RbScTe2 in P63/mmc
functional: HSE06 hybrid DFT
calculated electronic band gap: 1.62 eV

Y6Zr3O13Cl2F2 in R-3m
functional: r2SCAN+rVV10
net spin moment: 0.00 μB/atom

(210)-oriented normal spinel magnesium orthostannate surface
functional: r2SCAN meta-GGA
surface energy: 1.81 J m-2

Na2SO3 in P-3
functional: r2SCAN meta-GGA
E_ST(h⁺): 1.33 eV
hole polaron level above the VBM: 3.09 eV

Bi2SCl4 in I4/mcm, No. 140
functional: r2SCAN+D4
rigidity modulus: 11 GPa
Young's modulus: 27 GPa

KGdHfO4 in Cmcm, No. 63
functional: r2SCAN meta-GGA
net spin moment: 0.00 μB/atom

(10-10)-oriented KBa4Sr3Bi3Te3 surface in R3, No. 146
functional: r2SCAN+rVV10
surface energy: 0.59 J m-2

barium indate (Ba2In2O5) in Pbam, No. 55, (130)-oriented surface
functional: r2SCAN meta-GGA
surface energy: 0.92 J m-2